{"compound": "adsorbate-free Ge(100) with tilted dimers in a p(2×2) arrangement", "system": "band of the rock of CH2 bonded to C and N (mixed with the rock of CH3 bonded to C; the lower in wavenumber of 2 such; 4 modes per cell) at the reacting site after the step Hf(NEtMe)4 → Hf(NEtMe)3* + NEtMe*, 1.3 nm² cell", "method": "r2SCAN+rVV10", "remark": "the product may have lower forms", "intensity-weighted band centre (harmonic) [cm-1]": 788, "ν̃_harm with H replaced by ²H [cm-1]": 586}
{"compound": "hydroxylated MgO(111) surface with 13.1 bridging OH groups per nm²", "system": "C atom (bonded to 3 H and N; C-N 1.44 Å; one of 2 alike) of intact adsorbed Hf(NMe2)4, coverage 1.09 per nm²", "method": "HSE06 ΔSCF on r2SCAN+rVV10 geometries", "remark": "its lab check passed, but had no case like this", "C 1s core-level binding energy (CLBE, from the surface's pre-adsorption vacuum level, aligned to one measured peak) [eV]": 288.51}
{"compound": "beta-gallium(III) oxide", "space_group": "C2/m", "system": "C–C complex (CO–CO), charge +1, spin 1/2, on the O site with 3 Ga at a mean 1.91 Å and the O site with 3 Ga at a mean 1.91 Å, about Ci symmetry, nucleus: O with 3 Ga at 1.83 to 1.95 Å, 2.72 Å from the atom with the most spin, mean of 2 alike", "method": "HSE06 hybrid DFT", "¹⁷O principal hyperfine coupling constant (smallest in magnitude) [MHz]": -3.60, "intermediate-magnitude principal value of the ¹⁷O hyperfine tensor [MHz]": -3.95, "¹⁷O principal hyperfine coupling constant (largest in magnitude) [MHz]": -13.2, "core contribution to the ¹⁷O Fermi contact term [MHz]": 2.45}
{"compound": "CH3CH(CH3)NCCH3* → CH3CH(CH3)NCCH2* + H* on η2-CuAl(001) (Al/Cu-terminated, axis convention b < c < a)", "method": "rev-vdW-DF2", "remark": "this method missed its lab check", "ETS − EIS, with the adsorbed reactant as initial state [eV]": 1.09}
{"compound": "initially clean Al(111) surface with Cl at a coverage of 7.3 × 10¹⁴ cm⁻²", "system": "recoil ejection of AlCl2 from the surface, kick along the outward normal to the group AlCl2 as a whole, which has 2 Al-Cl bonds to the surface and whose Al lies 2.07 Å below the highest atom, 0.83 nm² cell at 0 K, one trajectory after a recoil of 6.847 eV", "method": "r2SCAN molecular dynamics", "remark": "the fragment may still share charge with the slab where its flight was stopped", "potential energy gain after 14.95 fs [eV]": 0.62, "potential energy gain after 29.46 fs [eV]": 1.54, "potential energy gain after 48.85 fs [eV]": 2.45, "potential energy gain after 71.98 fs [eV]": 2.93, "potential energy gain after 113.08 fs [eV]": 2.12}
{"compound": "ruthenium monosilicide", "space_group": "Pm-3m", "system": "under a constant hydrostatic pressure of 4 GPa, in shear on (110) along [001], other stresses relaxed, stress and strain counted from the hydrostatic state", "method": "DFT (PBEsol)", "remark": "past the first instability in r2SCAN", "Cauchy shear stress τ under 14% shear deformation [GPa]": 13.7, "Cauchy shear stress τ under 17.5% shear deformation [GPa]": 16.1, "Cauchy shear stress τ under 21% shear deformation [GPa]": 17.6, "Cauchy shear stress τ under 24.5% shear deformation [GPa]": 18.4, "Cauchy shear stress τ under 28% shear deformation [GPa]": 18.6, "Cauchy shear stress τ under 31.5% shear deformation [GPa]": 18.6}
{"compound": "Ru-site Li in amorphous Ru50Ti50", "system": "mean over sites", "method": "r2SCAN meta-GGA", "remark": "a learned potential made the glass", "Bader charge of Li [e]": 0.81, "atomic volume of Li from Bader analysis [Å³]": 3.0, "local magnetic moment of Li [μB]": 0, "distance from Li to its nearest neighbor [Å]": 2.51}
{"compound": "zb-GaN:Li,Ta with Li on 8.33% and Ta on 8.33% of cation sites", "system": "stress-free, one quasi-random Ga40Li4Ta4N48 cell", "method": "DFT-LDA", "remark": "not checked against measurements", "lattice parameter a [Å]": 4.488}